Li2FeSiO4 (lithium iron orthosilicate) [Pmn2_1, No. 31] by r2SCANh → calculated smallest valence-to-conduction band separation at the same k-point 2.91 eV, density 3.31 g/cm^3, energy above the convex hull of competing phases -2 meV per atom
BaAl(BO3)F2 (barium aluminum borate difluoride) [P-62c, No. 190] by DFT (r2SCAN) → density 4.47 g/cm^3, energy above the convex hull of competing phases -21 meV per atom, cohesive energy Ec 6.21 eV per atom
thorium iridium selenide (Th3IrSe2) [Immm, No. 71] by DFT (r2SCAN) → atomic volume 27.1 Å3/atom
Li2In2GeS6 [Cc], (11-1) surface by r2SCAN+rVV10 (remark: may be polar) → surface energy γ 0.53 J/m²